With PBEsol on r²SCAN+rVV10 geometries, we obtain for the 8-formula-unit SrTiO3 perovskite supercell with 4 Ca substituted for Sr (one quasi-random cell, (110) film clamped to the lattice of SrRuO3, space group P1, pseudocubic axes a ≤ b) (remark: not checked against measurements; functionals give different space groups; for one orientation of the dopants) a mean Ti Born charge Z* parallel to a of 6.80 e, a mean Born charge of titanium in the b direction of 5.82 e, a mean Ti Born charge Z* parallel to the c axis of 6.69 e, a mean O Born charge Z* parallel to a of -3.11 e, a mean Born charge of oxygen in the b direction of -2.80 e and a mean O Born charge Z* parallel to the c axis of -3.08 e. With HSE06 on r²SCAN geometries, we obtain for an O atom (bonded to 2 In and 1 Ga at 1.81 to 2.17 Å) in amorphous phase of In-Ga-Zn-O with 3:1:1 cation stoichiometry (pristine, quenched model 4) (remark: such values missed their lab check; a learned potential made the glass; the sign means little, as η is near 1) a ¹⁷O C_Q of 4.00 MHz. With r²SCAN, we obtain for an O atom (neighbours Ga at 1.79 Å (which has 4 O), Zn at 2.08 Å (4 O), In at 2.21 Å (6 O), In at 2.28 Å (5 O); 2.61 Å from the defect) at interstitial H (charge -1; as H on metal; nearest metals In at 1.8 Å, Zn at 2.0 Å, Zn at 2.4 Å, Zn at 2.5 Å and In at 3.2 Å) in reduced-density amorphous InGaZnO4 (ρ = 5.24 g cm⁻³) (remark: not checked against measurements; a learned potential made the glass; usually not the lowest form at this charge; without the cell's charged background, about 0.2 eV higher per unit of positive charge; with the core hole its sign may differ) an initial-state contribution to the O 1s binding energy shift from the average over O atoms in the defect-free film of -0.03 eV and an initial-state chemical shift of the O 1s XPS binding energy from the same atom's defect-free value of -0.55 eV. Calculations on a freestanding NW (wire axis ∥ [110], D = 0.44 nm) of rhodium in Fm-3m (3 atoms per unit cell) with RPBE on rescaled r²SCAN geometries (remark: this method missed its lab check on elements' work functions; the relaxation wasn't fully converged) yield a work function Φ of 4.21 eV. Calculations on aluminum-doped wurtzite Ga0.75Sc0.25N (33.3% of cation sites) (zero stress, single Ga20Al16Sc12N48 SQS, lowest-energy unconstrained switching path found, 48 f.u. reversed) with HSE06 on r²SCAN+rVV10 geometries (remark: not checked against measurements) yield a polarization reversal barrier of 81.3 meV per formula unit. Calculations on Si on Ga's site next to interstitial H in beta-Ga2O3 in C2/m (charge 0, on the Ga site with 4 O at 1.84 to 1.87 Å) with r²SCAN (remark: such values missed their lab check, which had only other elements) yield an initial-state Ga 2p core-level binding energy shift relative to the pristine crystal for an atom 4.2 Å from the defect center of 0.18 eV. With harmonic transition-state theory on rev-vdW-DF2, we obtain for cleavage of H from the cyclic adsorbate cyclo[C(C(C)(CH2))CCHC(CH2)CHCH]*, leaving cyclo[C(C(C)(CH2))CCC(CH2)CHCH]* and H*, on Ru(10-15) (remark: this method missed its lab check on barriers) a base-10 logarithm of the forward reaction rate constant in s⁻¹ at 200 °C of 9.6, a base-10 logarithm of the forward reaction rate constant in s⁻¹ at 300 °C of 10.3, a base-10 logarithm of the forward reaction rate constant in s⁻¹ at 400 °C of 10.7 and a log10 of the reverse rate coefficient in s⁻¹ per surface site at 300 °C, for unit coverages of the reacting species of 7.2. Calculations on layer of H adatoms on the Al-terminated (110) surface of Al3Ti (in-plane cell area 1.4 nm²) with rev-vdW-DF2 yield a work function of the adsorbate-covered surface at 8.6 per nm² of 4.20 eV, an adsorbate Bader charge, averaged over the adlayer, at 8.6 adsorbates/nm² of -0.80 e, a work function of the adsorbate-covered surface at 10.7 per nm² of 4.21 eV, an adsorbate Bader charge, averaged over the adlayer, at 10.7 adsorbates/nm² of -0.80 e, a work function of the adsorbate-covered surface at 12.9 per nm² of 4.22 eV and an adsorbate Bader charge, averaged over the adlayer, at 12.9 adsorbates/nm² of -0.78 e. With B3LYP-D4/C-PCM, we obtain for the second transition state in the aqueous cleavage of the Ge-O bond of GeCl2(OH)-OGeH3 (a cluster model of GeO2) by H2O2 (keeping its O-O bond) (3 further explicit waters, etchant at 1 mol/L, associative path; at this point: H transfer) a distance between the central Ge and the leaving O of 1.881 Å and an imaginary-mode frequency νi (magnitude) of 561 1/cm. With rev-vdW-DF2, we obtain for SiH3OC(CH3)(CHC(CH3)(O)) on Mo(321) (remark: a lower, chelated state may have been missed; some starts fell apart, so it may be short-lived) an intramolecular O–Si bond length of the adsorbed species of 1.71 Å and a length of the longest Si-H bond within the adsorbed species of 1.74 Å. With binary-encounter-Bethe (BEB) theory on Hartree-Fock orbitals with an ωB97M-V threshold, we obtain for gaseous AlCl2(NH3) (name: amminedichloroaluminium) (remark: not checked against measurements) a total electron ionization cross section at 50 eV of 12.2 Å², a total electron ionization cross section at 70 eV of 12.5 Å², a total electron ionization cross section at 100 eV of 11.8 Å², a total electron ionization cross section at 200 eV of 9.02 Å², a total electron ionization cross section at 500 eV of 5.13 Å² and a total electron ionization cross section at 1000 eV of 3.07 Å². Calculations on the reaction CH(CH3)2* → H* + C3H6(g) (β-hydride elimination; the group's β H atom goes to a surface Ge atom that is two bonds from its site) at the two atoms of one dimer (Ge-CH(CH3)2 and Ge-H) on otherwise clean Si(001)-2×1, with its top layer of Ge (in-plane supercell area of 2.36 nm²) with rev-vdW-DF2//r²SCAN+rVV10 (remark: not checked against measurements; a spin crossing wasn't calculated; a state with two lone dangling bonds may have a lower, spin-polarized form) yield an Ea of 1.64 eV, a reverse barrier from the adsorbed products of 0.61 eV and an overall Ea (max. rise from any state to a later state, incl. desorption) of 1.97 eV.